Calculated properties

r2SCAN+U gives C1 Li1 Ni1 O7 S1 (P21) a formation energy per atom of -1.53 eV per atom.

r2SCAN+rVV10 predicts that Fr2 Ni3 Se4 (Fmmm) has a formation energy per atom of -0.75 eV per atom.

r2SCAN+U predicts that RaFeO2Br (Cmcm) has a formation energy per atom of -2.04 eV per atom.

r²SCAN predicts that Co3 Ge1 Sn5 (C2/m) has a formation energy per atom of 0.09 eV per atom.

r²SCAN predicts that C1 O5 Sr3 (I4/mcm) has a formation energy per atom of -2.62 eV per atom.

r2SCAN+U predicts that Ba2 Cr7 O14 (R-3m) has a formation energy per atom of -2.45 eV per atom.

r²SCAN predicts that Cu3 O6 Se1 (Cmc21) has a formation energy per atom of -0.62 eV per atom.

r²SCAN predicts that ScNi4B4 (P42/nmc) has a formation energy per atom of -0.45 eV per atom.

r²SCAN predicts that Ca2 In1 Mg1 N1 (P4/mmm) has a formation energy per atom of -0.66 eV per atom.

r2SCAN+rVV10 predicts that Br6 Cd1 Cs1 Y1 (P312) has a formation energy per atom of -1.75 eV per atom.

r2SCAN+rVV10 predicts that Br1 Fr1 I2 Pb1 (P4/mmm) has a formation energy per atom of -1.23 eV per atom.

r²SCAN gives HfTi2Pd (P4mm) a formation energy per atom of -0.31 eV per atom.

r²SCAN gives Co1 Cs1 Rh1 S3 (P21/m) a formation energy per atom of -0.79 eV per atom.

r2SCAN+rVV10 gives P1 Sb3 Se2 Y6 (C2/m) a formation energy per atom of -1.71 eV per atom.

r²SCAN gives Ir3 Mg1 Sb3 Ta2 (Cc) a formation energy per atom of -0.66 eV per atom.

r²SCAN gives Hf2ZrNiPd3As4 (Pm) a formation energy per atom of -0.85 eV per atom.

r²SCAN predicts that Ga2 In5 Sn2 (C2/m) has a formation energy per atom of 0.06 eV per atom.

r²SCAN gives Cu1 Ti1 Zn6 (P4/mmm) a formation energy per atom of -0.13 eV per atom.

r²SCAN predicts that Rb2PtUO6 (Fm-3m) has a formation energy per atom of -2.13 eV per atom.

r²SCAN predicts that YAuSi3 (P2/m) has a formation energy per atom of -0.46 eV per atom.

r²SCAN predicts that V2Pd4Pt3 (C2/m) has a formation energy per atom of -0.35 eV per atom.

r2SCAN+rVV10 predicts that Au1 O4 S1 (Pbca) has a formation energy per atom of -0.94 eV per atom.

r2SCAN+rVV10 predicts that As1 Ca1 I6 K1 (P312) has a formation energy per atom of -1.03 eV per atom.

r2SCAN+U+rVV10 gives C4H16Cl2CuN4O8 (P-1) a formation energy per atom of -0.28 eV per atom.

r²SCAN gives As2 Gd1 Lu1 (R-3m) a formation energy per atom of -1.72 eV per atom.

r²SCAN gives Ba2Pd6ZnGa (C2/m) a formation energy per atom of -0.60 eV per atom.

r2SCAN+U gives Cl3 Li1 Mn1 (R-3) a formation energy per atom of -1.80 eV per atom.

r2SCAN+U predicts that Ac3 Co1 Cu2 O9 (P-3m1) has a formation energy per atom of -2.41 eV per atom.

r²SCAN predicts that Au2 Ba3 Rh1 (Pnma) has a formation energy per atom of -0.59 eV per atom.

r2SCAN+rVV10 gives LaZrSe3 (Cmcm) a formation energy per atom of -1.95 eV per atom.

r²SCAN gives Am1 O12 P4 Tl2 (I-4) a formation energy per atom of -2.29 eV per atom.

r²SCAN predicts that H5 Pu1 Th1 (P4/mmm) has a formation energy per atom of -0.58 eV per atom.